Q: What does HSE06 give for tetragonal K2InH5 (P4/mmm, #123)?
A: The ΔHf is -0.06 eV atom⁻¹.

Q: What does PBEsol give for hexagonal NbRuSi (P-62m, #189)?
A: The ΔHf is -0.69 eV atom⁻¹.

Q: What does r2SCAN give for MnPtCoGe (F-43m)?
A: The ΔHf is -0.37 eV atom⁻¹.

Task: estimate the PBEsol result for cubic NaBaHfNbO6 (F-43m, #216).
Answer: ΔHf -2.98 eV atom⁻¹